ordered W0.5Mo0.5Te2 (Pmn21, no. 31), nanosheet, thickness of 3 layers by DFT-PBE => DOS near EF (about ±0.2 eV) 0.242 states/eV per atom
ZnCuMgO3 (P3m1, no. 156), (11-20) surface plane, 9.6 Å slab by DFT-PBEsol => DOS near EF (about ±0.2 eV) 0.451 states/eV per atom, spin polarization near EF -47.69 %, highest spin moment of any atom 0.496 μ_B
Cu3Sc (I4/mmm, no. 139), (100) surface plane, 7.9 Å slab by DFT (LDA) => DOS near EF (about ±0.2 eV) 0.610 states/eV per atom
Nb2CP MAX phase, (11-20) surface plane, 6.5 Å slab by DFT-r2SCAN => DOS near EF (about ±0.2 eV) 0.509 states/eV per atom
C54 TiSi2 (Fddd), (001) surface, 8.6 Å film by DFT-PBE => DOS near EF (about ±0.2 eV) 0.772 states/eV per atom
CuAgCeGe2 (I-4m2, no. 119) by DFT-PBEsol => DOS near EF (about ±0.2 eV) 1.462 states/eV per atom, spin polarization near EF 77.86 %, highest spin moment of any atom 0.675 μ_B
TaTiRu2 (P4/mmm), (110) surface, 8.7 Å film by PW91 (remark: doubtful) => DOS near EF (about ±0.2 eV) 0.721 states/eV per atom
CdI2-type FeBr2 (P-3m1) by rev-vdW-DF2 => DOS near EF (about ±0.2 eV) 0.941 states/eV per atom, avg. Fermi velocity vF 1.236 10⁵ m/s, spin polarization near EF -100 %, highest spin moment of any atom 3.452 μ_B [experiment: ordered moment = 4.4 μB (CdI2 type, for Fe, extrapolated to 0 K)]
CoRuSi2 (P21, no. 4), (100) surface plane, 4.6 Å slab by DFT-PBE => DOS near EF (about ±0.2 eV) 0.895 states/eV per atom, spin polarization near EF -23.54 %, highest spin moment of any atom 0.331 μ_B
rock salt indium nitride (Fm-3m, no. 225), (001) surface plane, 18.6 Å slab by DFT (LDA) (remark: doubtful) => DOS near EF (about ±0.2 eV) 0.069 states/eV per atom
NiCdO2 (P3m1, no. 156) by DFT (LDA) => DOS near EF (about ±0.2 eV) 0.638 states/eV per atom, avg. Fermi velocity vF 1.794 10⁵ m/s, spin polarization near EF -65.39 %, highest spin moment of any atom 1.326 μ_B
MoCrSi2 (P21), (001) surface, 4.7 Å film by DFT-PBEsol (remark: doubtful) => DOS near EF (about ±0.2 eV) 0.821 states/eV per atom, highest spin moment of any atom 0.267 μ_B
CaC2-type LuC2 (I4/mmm), (100) surface, 3.5 Å film by revPBE+D3(BJ) => DOS near EF (about ±0.2 eV) 0.250 states/eV per atom
ReMoS4 (Pm, no. 6), nanosheet, thickness of 2 layers by PBE+D3(BJ) => DOS near EF (about ±0.2 eV) 0.481 states/eV per atom
gray antimony (Sb), (11-20) surface plane, 4.4 Å slab by DFT-r2SCAN => DOS near EF (about ±0.2 eV) 0.256 states/eV per atom
iron (Fm-3m, no. 225), (111) surface plane, 9.8 Å slab by DFT-PBE (remark: doubtful) => DOS near EF (about ±0.2 eV) 1.923 states/eV per atom